DFT results

vdW-DF-cx predicts that Hf3Pt2PdZnIn2 in Amm2 (remark: doubtful: it includes the strain energy of another functional's geometry) has an E_form of -0.72 eV/atom.